{"formula": "PaPS", "sg": "I4/mmm, tetragonal", "xc": "r2SCAN", "shortest P–P distance [Å]": 2.73, "shortest Pa–P bond length [Å]": 2.80, "shortest Pa–S bond length [Å]": 2.86}
{"formula": "CsTlWCl6", "sg": "P312, trigonal", "xc": "r2SCAN+U+rVV10", "occupation n_3p per Cl atom": 5.5, "normalized first moment of the occupied Cl 3p projected density of states about the VBM [eV]": -2.74}
{"formula": "Th6Cd7", "sg": "Pbam, orthorhombic", "xc": "r2SCAN", "shortest Cd–Cd distance [Å]": 2.95, "shortest Th–Th distance [Å]": 3.13, "shortest Th–Cd bond length [Å]": 3.33}
{"formula": "Tl2ZnBr3Cl", "sg": "P21/m, monoclinic", "xc": "r2SCAN+rVV10 shifted to the HSE06 gap", "long-wavelength refractive index": 2.04, "high-frequency relative permittivity": 4.18, "n(589 nm)": 2.12, "birefringence Δn at long wavelengths": 0.080, "refractive-index anisotropy at 589 nm": 0.091, "Abbe's number": 20}
{"formula": "BaLaMnN4", "sg": "P21/m, monoclinic", "xc": "r2SCAN", "energy above the hull (EAH) [meV atom⁻¹]": 36, "crystal binding energy relative to isolated atoms [eV per atom]": 4.97, "density ρ [g/cm3]": 5.44}
{"formula": "Ta6VMo5", "sg": "Immm, orthorhombic", "xc": "r2SCAN", "unscreened plasma frequency [eV]": 5.24, "Fermi-surface rms average of vF [×10⁵ m/s]": 5.37, "electrical resistivity times electron MFP [×10⁻¹⁶ Ω m²]": 10.5, "minimum plasma frequency [eV]": 5.09, "maximum plasma energy ħω_p [eV]": 5.44, "ρ0λ along the best axis [×10⁻¹⁶ Ω m²]": 9.68}
{"formula": "Y3Ir2Si2", "sg": "Cmcm, orthorhombic", "xc": "r2SCAN", "compression modulus [GPa]": 126}
{"formula": "Sr2Pd3In", "sg": "R-3m, rhombohedral", "xc": "r2SCAN", "absorption cross section per unit volume of a small sphere in water from 400 to 700 nm [μm²/μm³]": 28, "absorption cross section per unit volume of a small sphere in water from 700 to 1350 nm [μm²/μm³]": 4.9}
{"formula": "KLuFeO3", "sg": "Cmcm", "xc": "r2SCAN+U", "highest spin moment in any atom-centred sphere [μB]": 3.11}
{"formula": "Mg2MnPd6", "sg": "P42/mnm, tetragonal", "xc": "r2SCAN", "average Mg Bader charge [e]": 1.60, "average Mn Bader charge [e]": 0.80, "average Pd Bader charge [e]": -0.67}
{"formula": "CoGe", "sg": "Pnma, orthorhombic", "experiment": "CoGe (Ni3Sn4 type, C2/m): density 8.24 g/cm³ (pycnometric)", "xc": "r2SCAN", "shear modulus [GPa]": 99.4, "elastic modulus [GPa]": 244, "negative ratio of transverse to axial strain": 0.23, "density ρ [g/cm3]": 8.37, "incompressibility K [GPa]": 147, "universal elastic anisotropy (AU)": 0.59}
{"formula": "KBPO4F", "sg": "Cc, monoclinic", "xc": "r2SCAN shifted to the HSE06 gap", "principal refractive index at 589 nm (20° from a)": 1.51, "nb(589 nm)": 1.51, "refractive index n for 589 nm light polarised at 19° to the c axis": 1.53}